First-principles data

Calculations on lanthanum on the yttrium site in MnY2S4 in I4_1/amd (substitution level 1/8) with r2SCAN meta-GGA yield a cell parameter a of 7.887 Å, a lattice parameter c of 11.15 Å, an average bond length at the dopant site (6 nearest neighbors) of 2.859 Å and a ΔV_atom/V_atom of 1.686 %.